Simulation summary

We ran WC on Bi2TiFeO6 (Amm2) and found that its maximum local spin moment is 3.386 μ_B.

We ran PET-MAD-S 1.6 (machine-learned potential) on Zr4GeSb7 (Pm) (+1.6% biaxial strain in the (001) plane) and found that its volume is 24.1 Å3/atom.

We ran GGA-PBEsol on tetragonal NbLaSr$_2$O$_6$ (No. 123) and found that its E$_f$ is -2.79 eV atom⁻¹.

When Fe3Co4PtPd4 (Pmm2) is calculated with r²SCAN, the mean density of states in a window of roughly ±0.4 eV centred on E$_F$ is 0.596 states/eV per atom, the spin polarization near E$_F$ is -54.54 % and the maximum local spin moment is 3.269 μ_B.

We ran GGA-PBE on rhombohedral Sn$_3$Ge$_3$As$_8$ (No. 146) (-1% axial strain in the [0001] direction) and found that its volume is 26.0 Å3/atom.

When LiBaV2F11 (I4/m) is calculated with r²SCAN, the magnetic moment is 0.00 μB/atom.

When Sc2FeBiO6 (R3) is calculated with GGA-PBEsol, the density is 6.145 g/cm^3, the mean nearest-neighbour distance is 2.055 Å, the unit-cell edge length a is 5.421 Å, the lattice constant c is 14.35 Å and the mean Fe-site bond distance (CN = 6) is 2.072 Å.

When hexagonal Mn$_2$CdBaO$_6$ (No. 187) is calculated with DFT-LDA, the magnetic moment is 0.58 μB/atom.